In experiments on Ar (fcc, Fm-3m) at ambient pressure, the band gap is 14.15 eV. With rVV10, we obtain for Ar (No. 225) (at 2 GPa) a computed direct gap E_g,dir of 8.648 eV.
Calculations on the barium lanthanum titanium nitride BaLaTi2N5 (No. 123) (uniaxially strained by +0.5% along [001]) with r²SCAN yield an optical reflectivity at a wavelength of 589 nm of 21.40 %, a n at 589 nm of 2.550, an imaginary part of the refractive index at 589 nm of 0.612, a n at 193 nm of 1.969 and an imaginary part of the refractive index at 193 nm of 1.271.
Calculations on intermetallic TaNb2W4Ti (No. 166) with r²SCAN yield an enthalpy of formation of -0.04 eV/atom.
With rSCAN, we obtain for Sb2Se2Te (No. 166) (+2% strain along [11-20], no Poisson relaxation) a computed direct gap E_g,dir of 0.621 eV.
With BEEF-vdW, we obtain for MoNbSe2Te2 (P3m1) an enthalpy of formation of -0.40 eV/atom.
Calculations on intermetallic V5RhAl2 (No. 115) with PBEsol yield an atomic volume of 13.3 Å³/atom.
Calculations on COS (No. 160) ((10-10) in-plane biaxial strain of -1%) with r²SCAN+rVV10 yield a conduction-band effective mass of 1.48 m_0.
With WC, we obtain for the strontium hafnium selenide SrHfSe3 (No. 38) (remark: doubtful: the gap is so narrow that the bands may be inverted) a conduction-band effective mass of 0.38 m_0.
With SevenNet-l3i5 (machine-learned potential), we obtain for BaCu2Ge (P63/mmc) an atomic volume of 22.4 Å³/atom.
Calculations on the lithium calcium lead chloride Li2CaPbCl6 (No. 146) (uniaxially strained by -1.5% along [0001]) with r²SCAN yield a conduction-band effective mass of 1.07 m_0.
Calculations on RuNiCu9Al (P3m1) with BLYP (remark: doubtful: it includes the strain energy of another functional's geometry) yield an enthalpy of formation of 0.09 eV/atom.
Calculations on intermetallic CrNi2Al3 (No. 123) with BEEF-vdW (remark: not the ground state) yield an electronic density of states near the Fermi level (within about 0.4 eV) of 0.612 states/eV per atom and a largest on-site spin moment of 2.112 μ_B.